Calculated properties

compound; symmetry; case; theory; remark; calculated electronic band gap [eV]
SrAsH; R3m; +0.75% biaxial strain in the (0001) plane; r²SCAN; -; 1.02
SnIn2FeO6; R-3; spins alternating (10-10) planes; HISS; doubtful; 1.29